First-principles data

HSE06-D3(BJ)//r²SCAN+rVV10 with a ωB97M-V cluster correction predicts that the etch step (*O)2SiF2 + H2(g) → (*O)SiHF2 + *OH (H2 breaking the Si-O back bond; once the site has reacted with 1 HF) on (101)-oriented α-cristobalite SiO₂ with 4.9 single surface silanol groups per square nanometer (1.63 nm² surface cell) (remark: r2SCAN+rVV10 missed its lab check on barriers) has an E_act (adsorbed reactants → TS) of 2.43 eV, a transition-state energy relative to the separated reactants of 2.33 eV and a reverse activation energy of 1.42 eV. HSE06-D3(BJ)//r²SCAN+rVV10 predicts that the reaction Br* + H* → HBr(g) (recombinative desorption) at the two atoms of one dimer (Si-Br and Ge-H) on otherwise clean Si(001)-2×1 (2.36 nm² cell) (remark: r2SCAN+rVV10 missed its lab check on barriers; a lower path may exist; no saddle was found) has a reaction barrier of 2.54 eV. HSE06-D3(BJ)//r²SCAN+rVV10 gives the reaction Br* + H* → HBr(g) (recombinative desorption) at facing atoms of two dimer rows (Si-Br and Si-H) on clean Si(001)-(2×1) apart from the reaction site (2.36 nm² surface cell) (remark: r2SCAN+rVV10 missed its lab check on barriers; a spin crossing wasn't calculated; a state with two lone dangling bonds may have a lower, spin-polarized form; no saddle was found) a reaction barrier of 2.72 eV. HSE06-D3(BJ)//r²SCAN+rVV10 gives the reaction Mo(MeCp)(CO)2(NO) → Mo(MeCp)(CO)(NO)* + CO (Mo(MeCp)(CO)2(NO) = dicarbonyl(methylcyclopentadienyl)(nitrosyl)molybdenum) on amorphous Si₃N₄ with 4.3×10¹⁴ cm⁻² NH₂ and 4.3×10¹⁴ cm⁻² NH (1.16 nm² supercell) (remark: r2SCAN+rVV10 missed its lab check on barriers; its edge-sharing tetrahedra may be unusually reactive; one patch of a glass that a learned potential made; the slab has a lower form) a surface reaction barrier starting from the adsorbed state of 1.28 eV and a transition-state energy relative to the separated reactants of 0.28 eV. HSE06-D3(BJ)//r²SCAN+rVV10 gives the reaction C2H5S* + H* → EtSH at a full inhibitor layer of ethanethiol (bound by EtSH + OH* → C2H5S* + H2O; 4.5 per nm²) on amorphous Al₂O₃ with 7.2 OH per 100 Å² of surface (1.11 nm² supercell) (remark: r2SCAN+rVV10 missed its lab check on layers' densities and losses; an unconfirmed saddle; one patch of a glass that a learned potential made; the slab has a lower form) an activation energy barrier of 0.90 eV. RPBE//r²SCAN+rVV10 gives the reaction H* + H* → H2(g) (recombinative desorption) at two bonded surface atoms (Al-H and N-H) on GaN (10-10) surface, otherwise clean (1.32 nm² surface cell) (remark: r2SCAN+rVV10 missed its lab check on barriers) a reaction barrier of 1.87 eV and a ΔE‡_rev (adsorbed products) of 0.49 eV. ωB97M-V//r²SCAN+rVV10 gives the reaction O-H* + SiPh(OMe)3 → O-SiPh(OMe)2* + MeOH (first ligand exchange) on hydroxylated monoclinic-phase HfO₂ (-111), OH site density 2.3 per nm² terminal plus 2.3 per nm² bridging (1.31 nm² surface cell) (remark: r2SCAN+rVV10 missed its lab check on barriers; a higher saddle may lie on the way; the saddle covers only a later part of the step) an E_a (relative to the path's starting point) of 0.77 eV, a transition-state energy relative to the separated reactants of -1.76 eV, a ΔE‡_rev (adsorbed products) of 1.64 eV and an energetic span δE, max(E_j − E_i) with state j after state i, desorption included of 1.21 eV. HSE06-D3(BJ)//r²SCAN+rVV10 gives the etch step (*C)3SiH + HCl(g) → (*C)2SiHCl + *CH (HCl breaking the Si-C back bond) on 4H-SiC(0001), with one H on each top Si atom (0.98 nm² cell) (remark: r2SCAN+rVV10 missed its lab check on barriers; on the hexagonally stacked one of this polytype's two terraces) an E_act (adsorbed reactants → TS) of 2.65 eV, a transition-state energy relative to the separated reactants of 2.50 eV, a reverse activation energy of 1.49 eV and an overall forward barrier (maximum energy rise between any two states in reaction order) of 2.65 eV. r²SCAN+rVV10 gives the reaction O-H* + Hf(NEtMe)4 → O-Hf(NEtMe)3* + HNEtMe (Hf(NEtMe)4 = tetrakis(ethylmethylamido)hafnium) on hydroxylated monoclinic ZrO₂ (-111) surface with a bridging OH density of 4.5 nm⁻² (1.33 nm² supercell) (remark: this method missed its lab check on barriers; includes a rearrangement of the surface) a surface reaction barrier starting from the adsorbed state of 0.30 eV. rev-vdW-DF2//r²SCAN+rVV10 gives the reaction O-H* + Sn(iPr)(NMe2)3 → O-Sn(iPr)(NMe2)2* + HNMe2 (first ligand exchange) on hydroxylated bixbyite In₂O₃(111) with 3.4×10¹⁴ cm⁻² bridging OH groups (1.78 nm² surface cell) (remark: r2SCAN+rVV10 missed its lab check on barriers) a barrier height referenced to the adsorbed state of 0.01 eV, a transition-state energy relative to the separated reactants of -1.39 eV, a ΔE‡_rev (adsorbed products) of 0.04 eV and an energetic span δE, max(E_j − E_i) with state j after state i, desorption included of 0.71 eV. rev-vdW-DF2//r²SCAN+rVV10 gives the reaction Hacac → C5H7O2* + H* (by C-H scission; Hacac = acetylacetone (enol)) on pristine Mo(110) (1.12 nm² supercell) (remark: r2SCAN+rVV10 missed its lab check on barriers) a surface reaction barrier starting from the adsorbed state of 0.19 eV and a transition-state energy relative to the separated reactants of -2.35 eV. rev-vdW-DF2 on r²SCAN+rVV10 geometries gives the reaction Si-N + CH3OH → Si-OCH3 + H-N of one molecule with one Si-N bond in hydrogenated silicon nitride glass (SiN:H, H atomic fraction 20%) represented by Si₄₄N₆₂H₂₆ (for one 1.76 Å Si–N linkage taken as typical, its attacked Si having 4 bonds to N and its outgoing N having 1 to H and 2 to Si, at 103° and 121° to the linkage) (remark: barely checked against measurements; the glass is a bond-switching model; other bonds change too; probably about 0.2 eV too low, to judge by coupled cluster on molecules; includes the molecule's move from another atom, where it may react more easily; the attacked bond doesn't fully break) a ΔE‡ relative to the molecule's lowest minimum beside the bond of 1.58 eV. rev-vdW-DF2//r²SCAN+rVV10 predicts that the reaction [C4H9O3P]H* + MoCl5 → [C4H9O3P]MoCl4* + HCl at a full inhibitor layer of butylphosphonic acid (bound by BuPO3H2 → PC4H10O3* + ½ H2; 5.6 per nm²), less one molecule per cell, on bare TiN(100) surface (1.78 nm² supercell) (remark: not checked against measurements; an unconfirmed saddle; the adsorbed precursor is ionized, so this holds only at about one per cell) has a surface reaction barrier starting from the adsorbed state of 1.36 eV. rev-vdW-DF2 on r²SCAN+rVV10 geometries gives the reaction Al-O + HF → Al-F + H-O of one molecule with one Al-O bond in amorphous Al2SiO5 (at one 1.72 Å bond picked for a low transition state, with the attacked Al bonded to 4 O, and the leaving O to 1 Si and 1 Al at an angle of 121° to the bond) (remark: barely checked against measurements; a learned potential made the glass; probably about 0.2 eV too low, to judge by coupled cluster on molecules; the search is unsure in glasses with a metal; next to no barrier is left with zero-point energy; the attacked bond doesn't fully break) a ΔE‡ relative to the molecule's lowest minimum beside the bond of 0.02 eV.